DFT results

Q: What does RPBE//r2SCAN+rVV10 give for the reaction H(surface) + HF(g) → F(surface) + H2(g) on 4H-SiC(000-1), with one H on each top C atom, after replacing 9.2 H per nm² by F (0.98 nm² cell) (remark: r2SCAN+rVV10 missed its lab check on metals; a rebuilt layer, which a real surface needn't reach; on the hexagonally stacked one of this polytype's two terraces; this coverage is unstable against its neighbours, or a lower structure was missed)?
A: The mean reaction energy (from zero up to this coverage) is 0.50 eV and the mean reaction energy (from 6.1 per nm² up to this coverage) is 0.48 eV.

Task: estimate the HSE06-D3(BJ)//r2SCAN+rVV10 result for the reaction O-SiH(NMe2)2* + glycol → O-SiH(NMe2)(OCH2CH2OH)* + HNMe2 (co-reactant's ligand exchange; following O-H* + SiH(NMe2)3 → O-SiH(NMe2)2* + HNMe2; the grafted Si is bonded to one O of the surface) on hydroxylated α-cristobalite SiO2(101) (single silanols, 4.9 OH/nm²) (slab area 1.63 nm² per cell) (remark: not checked against measurements).
Answer: adsorption energy before reaction (negative if bound) -1.02 eV, reaction energy (from the separated reactants to the separated products) -0.53 eV, reaction energy (from the separated reactants to the separated products, at the best site found) -0.91 eV, reaction energy (from the separated reactants to the adsorbed products, before desorption) -1.33 eV and desorption energy of the gaseous product 0.80 eV

Q: What does PBEsol give for the band of the antisymmetric Hf-O stretch of OH bonded to two Hf (mixed with the symmetric Hf-O stretch of OH bonded to two Hf; Hf-O stretch of OH bonded to two Hf; 2 modes per cell) at the reacting site after the step O-H* + O-HfCl3* → (O)2HfCl2* + HCl (earlier: HfCl4 binds at O-H and loses Cl as HCl; one surface proton had also moved) on hydroxyl-covered monoclinic HfO2(001) with 7.6 bridged OH groups per nm² (supercell cross-section 1.1 nm²) (remark: the product may have lower forms)?
A: The mean length of the stretching bonds is 2.133 Å.

Q: What does r2SCAN+rVV10 give for a loss peak (mostly the bend of OH bonded to two Al) in the infrared difference spectrum (after less before, reacting groups only, field normal to the surface, 20 cm-1 line width) of the step O-H* + HfCl4 → O-HfCl3* + HCl on a-Al2O3 (7.2 OH/nm²) (supercell cross-section 1.1 nm²) (remark: not checked against measurements; one small patch, and a learned potential made the glass; other bonds also changed, which the equation doesn't show; the product may have lower forms)?
A: The infrared intensity lost (per cell, as that of one line of the same height) is 20 km/mol.